Computed values

At the CCSD(T)//ωB97X-D3(BJ) level, the gas-phase dissociative ionization e⁻ + ZrCpF → ZrF⁺ + Cp + 2 e⁻ (remark: not checked against measurements) shows a 0 K thermochemical threshold energy of 11.50 eV. According to CCSD(T)//ωB97X-D3(BJ), the gas-phase dissociative electron attachment e⁻ + GaCl(NMe2) → Ga(NMe2) + Cl⁻ (remark: not checked against measurements) has a 0 K thermochemical threshold energy of -1.10 eV. At the B2GP-PLYP-D3(BJ)//ωB97X-D3(BJ) level, the gas-phase dissociative electron attachment e⁻ + NHBr2 → NHBr + Br⁻ (remark: not checked against measurements) shows a 0 K thermochemical threshold energy of -1.64 eV. According to ωB97M-V//ωB97X-D3(BJ), the fragmentation of an isolated Ru(CO)₄(PF₃) molecule into Ru(CO)₃(PF₃)⁻ and CO upon electron attachment (remark: not checked against measurements) has a 0 K thermochemical threshold energy of -0.60 eV. At the B2GP-PLYP-D3(BJ)//ωB97X-D3(BJ) level, the gas-phase ion-pair formation e⁻ + GeF4(SMe2) → GeF3(SMe2)⁺ + F⁻ + e⁻ (remark: not checked against measurements) shows a 0 K thermochemical threshold energy of 8.41 eV. At the ωB97M-V//ωB97X-D3(BJ) level, gas-phase negative ion formation via e⁻ + SnH₃(NiPr₂) → SnH₂(NiPr₂)⁻ + H (remark: not checked against measurements) shows a 0 K thermochemical threshold energy of 1.14 eV. At the CCSD(T)//ωB97X-D3(BJ) level, the gas-phase dissociative ionization e⁻ + SnCp → Sn⁺ + Cp + 2 e⁻ (remark: not checked against measurements) shows a 0 K thermochemical threshold energy of 9.52 eV. At the PBE0-D3(BJ)//ωB97X-D3(BJ) level, the gas-phase dissociative electron attachment e⁻ + n-C3F7 → C2F4 + CF3⁻ (parent molecule: heptafluoropropyl radical) (remark: not checked against measurements) shows a 0 K thermochemical threshold energy of 0.22 eV.